Simulation summary

compound; space group; case; method; result
tetragonal Y2BiO2; I4/mmm; substitutional N impurity at the O site (N_O), substituted fraction x = 1/10; SevenNet-l3i5 (machine-learned potential); substitution energy 3.85 eV
cubic zirconium; Fm-3m; neutral B interstitial (B_i), relative to the pure elements, supercell of 27 atoms; PET-OMAD-S (machine-learned potential); energy of formation -0.33 eV
monoclinic ordered Hf0.5Zr0.5Se1.5Te0.5; C2/m; -; rMS-RPBEl; calculated energy gap between occupied and unoccupied states 0.027 eV
(10-10)-oriented hexagonal GaAl2As3 surface; P6_3mc; d_slab = 10.4 Å; HSEsol; ionization potential 5.67 eV
tetragonal Nb4NiP; P4/mcc; -; DFT (r2SCAN); V/N 15.6 Å3/atom
trigonal Cd3HgZn2Te6; P3m1; substitutional As impurity at the Te site (As_Te) (site 6 of 6), 4.17% As doping; DFT (r2SCAN); "unit-cell edge length a 4.500 angstrom; length of lattice vector c 22.32 angstrom; average nearest-neighbor distance at the 4-coordinate dopant site 2.580 angstrom; relative change in mean atomic volume -1.168 %"
trigonal MgLaNi2P2; P-3m1; substitutional Li impurity at the Mg site (Li_Mg), substituted fraction x = 1/4; MACE-MPA-0 (machine-learned potential); substitution energy -0.11 eV
rhombohedral BaSb2B2O7; R32; -; DFT (PBEsol); formation enthalpy -2.22 eV/atom